Calculated properties

formula & case & method & Nb-C bond length (bond that breaks during the reaction) [Å] & MBO of the Nb–C bond that breaks in the reaction & Si-N bond length (bond that breaks during the reaction) [Å] & MBO of the Si–N bond that breaks in the reaction & distance between the Nb and N atoms that become bonded in the reaction [Å] & Nb-N Mayer bond order (bond formed by the reaction) \\
\hline
complex formed by Nb(CH$_3$)$_3$Cl$_2$ and SiH$_3$N(CH$_3$)$_2$ in the gas phase before they exchange ligands to produce Nb(N(CH$_3$)$_2$)(CH$_3$)$_2$Cl$_2$ and SiH$_3$CH$_3$ & multiplicity = 1 & ωB97X-D3(BJ) & 2.17 & 1.12 & 1.80 & 0.83 & 2.44 & 0.29 \\